Computed values

Calculations on tetragonal Cs2RbCuO2 in No. 136 with r²SCAN+rVV10 yield a volume of 25.8 Å³ per atom.
Calculations on triclinic Na3LiGe2O6 in No. 1 with r2SCAN yield a density of 3.37 g/cm³, an energy above competing phases of 16 meV/atom and a cohesive energy of 4.45 eV/atom.